DFT (r2SCAN) run on HfCo2Si2 (I4/mmm, #139) finished: magnetization M = 0.00 μB/atom
DFT (r2SCAN) run on Hf3Ge2As4(101) surface (Pnma, #62) (remark: on (101), next to As and Hf) finished: H2 dissociation barrier starting from the gas-phase molecule at the r2SCAN level = 0.13 eV, r2SCAN E_act for H2_ads dissociation = 0.37 eV, r2SCAN transition-state energy for H2 dissociation = 0.13 eV, dissociative chemisorption energy of H2 with fragments on neighbouring sites at the r²SCAN level = -0.24 eV
DFT (r2SCAN) run on Y5HfAl3Si6 (Imm2, #44) finished: bulk elastic modulus = 100 GPa
r2SCAN+rVV10 run on Be4TeSe3 (Pmn21, #31) finished: shear modulus of elasticity = 52 GPa, Young's modulus = 127 GPa
DFT (r2SCAN) run on Y5Th2Sc2 (Cmcm), (001) surface (remark: on (001), next to Sc and Y) finished: CH4 dissociation barrier starting from the gas-phase molecule at the r2SCAN level = 0.64 eV, r2SCAN transition-state energy for CH4 dissociation = 0.64 eV
DFT (r2SCAN) run on Li5CuO4 (C2/m) finished: average volume per atom = 9.4 Å³ per atom
DFT (r2SCAN) run on CaNdNi4P4 (P4/mmm) finished: average volume per atom = 14.4 Å³ per atom
r2SCAN+D4 run on Ti2Sb3S4 (P21/m, #11) finished: heat of formation = -0.98 eV atom⁻¹